Crystal & Symmetry & Theory & Result \\
\hline
Sr2Ir3PdSi4 & P-4m2 & r²SCAN & 5d orbital population per Ir atom (occupied states) 8.2; normalized first moment of the occupied Ir 5d projected density of states about EF -3.23 eV; 4d orbital population per Pd atom (occupied states) 9.3; normalized first moment of the occupied Pd 4d projected density of states about EF -4.19 eV; 3p orbital population per Si atom (occupied states) 2.9; normalized first moment of the occupied Si 3p projected density of states about EF -3.89 eV \\
wurtzite HgS & P6₃mc & r²SCAN+rVV10 & CIE L* 57; CIE a* 0.00; yellowness (b*) -3; C*ab 3 \\
CsNaSeO4 & P63 & HSE06 & calculated band gap Eg 5.86 eV \\
CaPtSi₂ & Cmcm & r²SCAN & density of states at the Fermi energy including spin-orbit interaction 0.37 per eV per atom; cohesive energy with SOC 4.99 eV atom⁻¹ \\
ZrPdCuGa & F-43m & r²SCAN & CIE L* 72; CIE a* 6; yellowness (b*) 0.00; C*ab 6 \\
Sr₂CeHfAs₄ & P2/m & r²SCAN+rVV10 & electron effective mass along b 0.36 m₀; me* (5° from [101]) 0.49 m₀; me* (7° from [10−1]) 1.9 m₀ \\
LiSrWF₈ & I-4 & r²SCAN+U & size of the Sr NMR quadrupolar coupling CQ 46.3 MHz; highest ν_NQR(Sr) 7.72 MHz; electric field gradient Vzz at W 12.9 ×10²¹ V/m²; EFG asymmetry parameter η at the W site 0.00 \\
Ta₂Be & I4/mcm & r²SCAN & average QTAIM atomic volume of Ta 17.5 Å³; average QTAIM atomic volume of Be 9.2 Å³ \\
Hf2AlB6 & P6/mmm & r²SCAN & shear elastic modulus 200 GPa; Young's modulus E 469 GPa; Poisson's ratio (μ) 0.17; ρ 8.78 g/cm³; bulk modulus of elasticity 235 GPa; universal anisotropy 0.12 \\
Heusler ScCu₂Ga & Fm-3m & r²SCAN & Fermi-level density of states 0.32 per eV per atom \\
MgHf₂ZrRh₄ & R-3m & r²SCAN & interband ε2 averaged over 800–2500 nm 20 \\
Ta₄GeC₂Sb & P-6m2 & r²SCAN & EFG asymmetry parameter η at the Sb site 0.00; size of the Sb NMR quadrupolar coupling CQ 120 MHz; highest ν_NQR(Sb) 36.1 MHz \\
ScHf₂P & Cmcm & r²SCAN & magnetisation μ0M 0.12 T; electron spin polarisation at εF 9 % \\
LaHfIr₂Zn & I-4m2 & r²SCAN & interband ε2 at 3 eV 15; interband ε2 at 5 eV 8.2 \\
KFeUSe₃ & Cmcm & r²SCAN+rVV10 & shortest Fe–Se bond length 2.45 Å; shortest U–Se bond length 2.85 Å; shortest K–Se bond length 3.25 Å \\
Cs4TeS & P4/mmm & r²SCAN+rVV10 & CBM effective mass 0.38 m₀ \\
Ho₃Ir₂Ge₃ & Cmcm & r²SCAN & bare Drude plasma energy 3.07 eV; minimum unscreened plasma energy over polarizations 2.39 eV; lowest bulk plasmon energy 16.87 eV; absorptance averaged over the solar spectrum in the opaque limit 50 %; visible light transmission (VLT) through a 10 nm film 35 %; hyperbolic window width 0.00 eV \\
KLaAu₂Sb₂ & P-3m1 & r²SCAN+rVV10 & formation enthalpy -0.84 eV atom⁻¹ \\
Mo₂(PO₄)(P₂O₇) & C2 & r²SCAN+U & elastic tensor component C11 102 GPa; elastic tensor component C12 56.6 GPa; elastic tensor component C13 48.8 GPa; elastic tensor component C22 160 GPa; elastic tensor component C23 79.3 GPa; elastic tensor component C33 116 GPa \\
CaMg14ZnO16 & P4/mmm & HSE06 & calculated band gap with SOC 5.57 eV \\
ScHfCo₂ & P4/mmm & r²SCAN & average QTAIM atomic volume of Sc 10.4 Å³; average QTAIM atomic volume of Hf 14.5 Å³; average QTAIM atomic volume of Co 18.8 Å³ \\
TlGaCl₄ & Pnma & r²SCAN+rVV10 & CBM effective mass 1.30 m₀ \\
YRh₂Zn₁₀ & Fmmm & r²SCAN & optical reflectivity R at 450 nm 56 %; optical reflectivity R at 550 nm 62 %; optical reflectivity R at 633 nm 65 %; optical reflectivity R at 650 nm 66 % \\
K₂LiGaBi₂ & Ibam & r²SCAN+rVV10 & DOS effective mass md* of the conduction band 0.86 m₀; NC (300 K) 2e+19 per cm³; gap to the next-higher conduction band 1.08 eV; effective mass of holes 0.53 m₀; mdh* 1.1 m₀; effective valence band density of states (300 K) 3e+19 per cm³ \\
C14H10CdN12S2 & P21/c & r²SCAN+rVV10 & formation enthalpy 0.11 eV atom⁻¹ \\
Rb₂Na₃Br₅ & C2/m & r²SCAN+rVV10 & shortest Na–Br bond length 2.83 Å; shortest Rb–Br bond length 3.38 Å \\
EuPo & Fm-3m & r²SCAN+rVV10 & mean Bader charge on europium atoms 1.36 e; mean Bader charge on polonium atoms -1.36 e \\
CaAg₂ZnIn & Imm2 & r²SCAN & 4d orbital population per Ag atom (occupied states) 9.8; normalized first moment of the occupied Ag 4d projected density of states about EF -5.08 eV; 3d orbital population per Zn atom (occupied states) 10; normalized first moment of the occupied Zn 3d projected density of states about EF -7.53 eV; 5s orbital population per In atom (occupied states) 1.6; normalized first moment of the occupied In 5s projected density of states about EF -5.46 eV \\
Li4Sc3NpSe8 & R-3m & r²SCAN & separation of the two highest valence bands in the VBM spin channel 0.09 eV \\
hexacelsian (BaAl₂Si₂O₈) & P-3 & r²SCAN + SOC & hole-band spin splitting 0.00 meV; valence-band spin-splitting coefficient α 0.00 eV Å; energy separation of the spin-split conduction bands 0.00 meV; spin-splitting parameter α of the conduction band 0.00 eV Å \\
Zr₂Pd₂Al & C2/c & r²SCAN & shortest Pd–Al bond length 2.56 Å; shortest Zr–Pd bond length 2.81 Å \\
Am2O2Se & P-3m1 & r²SCAN & 4p orbital population per Se atom (occupied states) 4.4; normalized first moment of the occupied Se 4p projected density of states about EF -2.67 eV \\